Simulation summary

Q: What does HSE06 hybrid DFT give for a threefold-coordinated Si atom (Si_3≡Si•) near the interface of Al-doped HfO₂/SiO₂ on Si(001) (depth 0.7 Å in the Si, lower (001) face against SiO₂, interface 4) (remark: one site in one model; shallow levels aren't counted)?
A: The stable charge with the Fermi level at the VBM of Si is 1 e and the stable charge with the Fermi level at the CBM of Si is -1 e.

Task: estimate the r2SCAN meta-GGA result for V_Si near the HfO₂/Si(001) interface (interface 1: upper (001) face of Si next to HfO₂, distance into Si: 4.6 Å, site coordination: 4 Si) (remark: one site in one model; shallow levels aren't counted; the defect moves or rebonds away from this site).
Answer: stable charge with the Fermi level at the VBM of Si 0.00 e and stable charge with the Fermi level at the CBM of Si -1 e

Task: estimate the r2SCAN meta-GGA result for the O_3≡Si• center near the Si(110)/nitrided SiO₂ interface (at a depth of 6.1 Å in amorphous SiO₂ from interface 1) (remark: one site in one model; shallow levels aren't counted).
Answer: stable charge with the Fermi level at the VBM of Si 1 e and stable charge with the Fermi level at the CBM of Si 0.00 e

Q: What does HSE06 hybrid DFT give for V_O defect in the interface region of Al₂O₃ on Si(001) (in a-Al₂O₃ at a distance of 2.8 Å from interface 1, where the upper Si(001) surface meets Al₂O₃, at a position bonded to 3 Al) (remark: one site in one model; shallow levels aren't counted; a nearby site is lower; a lower state of another sort isn't counted; a lower structure may be missing)?
A: The stable charge with the Fermi level at the VBM of Si is 2 e and the stable charge with the Fermi level at the CBM of Si is 0.00 e.

Task: estimate the TASK result for interstitial H near the interfaces of Hf₀.₅Zr₀.₅O₂ over SiO₂ on Si(001) (1.5 Å into the amorphous Hf0.5Zr0.5O2 from interface 3, the second interface of SiO2 with Hf0.5Zr0.5O2, bonded to 1 O at charge +1, bonded to 1 Hf at charge -1) (remark: one site in one model; shallow levels aren't counted).
Answer: stable charge with the Fermi level at the VBM of Si 1 e and stable charge with the Fermi level at the CBM of Si -1 e

Q: What does HSE06 hybrid DFT give for V_N defect in the interface region of Si₄O₅N₂ on Si(001) (interface 1, depth 3.4 Å into a-Si₄O₅N₂, 3 silicon neighbors) (remark: one site in one model; shallow levels aren't counted; the defect moves or rebonds away from this site; includes a wider rearrangement of the stack)?
A: The stable charge with the Fermi level at the VBM of Si is 1 e and the stable charge with the Fermi level at the CBM of Si is -1 e.

Q: What does HSE06 hybrid DFT give for V_N defect in the interface region of Si₃N₄ on Si(001) (interface 1, depth 2.1 Å into a-Si₃N₄, 3 silicon neighbors) (remark: one site in one model; shallow levels aren't counted)?
A: The stable charge with the Fermi level at the VBM of Si is 1 e and the stable charge with the Fermi level at the CBM of Si is 0.00 e.